At the r2SCAN level, K3NaO in Pm-3m, cubic shows a magnetization M of 0.00 μB per atom.

At the r2SCAN level, ScTi2GeN2 in P63mc, hexagonal shows an incompressibility of 179 GPa.

At the r2SCAN level, LiSiAsTe in Pca21, orthorhombic shows a mass density of 3.92 g/cm3, a ΔE vs. competing phases of 46 meV/atom and an atomisation energy per atom of 3.33 eV per atom.

At the r2SCAN+rVV10 level, ordered In0.5Al0.5Sb in I-42d, tetragonal shows a magnetization M of 0.00 μB per atom.

At the r2SCAN level, ThB2C in R-3m, rhombohedral shows an incompressibility of 185 GPa.

According to r2SCANh, TlCuZn14S16 in P-4m2, tetragonal has a cell volume per atom of 19.9 Å^3/atom.

According to r2SCANh, Ag15B16BrO32 in P1, triclinic has a cell volume per atom of 14.7 Å^3/atom.

At the the study of a defect (r2SCAN+rVV10, along one configuration coordinate) level, Rb_Sr in Sr3PBr3 in I4132, cubic shows a room-temperature linewidth of the acceptor emission band of 0.35 eV and a Huang-Rhys factor of the defect of 19.0.

According to r2SCAN, the (11-20) surface of Ti4Ta2Sn3C4 in P-6m2 (slab: large) has a *CO adsorption energy ΔE from r2SCAN of -2.58 eV.

According to r2SCAN, Sr10Ce2Cu3O6N6 in C2/m, monoclinic has a mass density of 5.43 g/cm3, a ΔE vs. competing phases of 47 meV/atom, an atomisation energy per atom of 4.90 eV per atom and a N(EF) of 0.31 per eV per atom.

According to r2SCAN, MgRhSn2 in P21/c has a modulus of rigidity of 25 GPa and an elastic modulus of 69 GPa.

According to HSE06, AgAu3Sc4O8 in P63/mmc, hexagonal has a cell volume per atom of 13.8 Å^3/atom.

At the r2SCAN+U level, Ti20V3O48 in Cm, monoclinic shows a cell volume per atom of 10.6 Å^3/atom.

At the r2SCAN+rVV10 level, Na2Ba2O3 in P63/mmc, hexagonal shows a formation energy from the elements of -2.17 eV per atom.

According to r2SCAN, the (10-10) surface of Zr2In in P63/mmc, hexagonal has an electron work function of 3.59 eV.

According to r2SCAN+U, Fe2Cr3O12 in R-3, rhombohedral has a magnetization M of 0.00 μB per atom.